Calculated properties

Formula & System & Theory & Remark & Isotropic part of the ¹H hyperfine tensor [MHz] & A$_{min}$(¹H) (hyperfine principal value of smallest magnitude) [MHz] & Second-strongest principal hyperfine coupling to the hydrogen-1 nucleus [MHz] & Principal ¹H hyperfine coupling constant of greatest magnitude [MHz] \\
\hline
InGaZnO$_4$ in the amorphous state & H atom (neighbours Zn at 1.69 Å (which has 3 O), Zn at 1.77 Å (3 O); nearest O at 2.63 and 2.79 Å) at an O vacancy holding one H (charge 0; as H on metal; the missing O was bonded to 1 Ga and 3 Zn; nearest metals Zn at 1.7 Å, Zn at 1.9 Å, Ga at 2.1 Å, Zn at 2.2 Å and In at 3.4 Å) & r2SCAN & not checked against measurements; a learned potential made the glass; it may ionize in a larger cell; this form is never the stable one in HSE06 & 243 & 240 & 242 & 247 \\